First-principles data

MACE-MPA-0 (machine-learned potential) predicts that a (1 1 0)-oriented Cu3Co surface [P4/mmm] (thickness t = 7.0 Å) has an E_surf of 1.6 J/m^2.

DFT (PBE) predicts that ZrSi2GeO8 [P2/m] has a reciprocal of the direction-averaged inverse hole effective mass of 1.654 mₑ, a Hill shear modulus of 137.4 GPa, an isotropic Young's modulus in the Voigt–Reuss–Hill (VRH) scheme of 343.7 GPa, a largest normal-mode wavenumber at the simulation cell's Brillouin-zone center of 874.3 cm^-1 and a ΔH_mix relative to ZrGe3O8 (P2/m) and ZrSi3O8 (P2/m) of 10.43 meV/atom.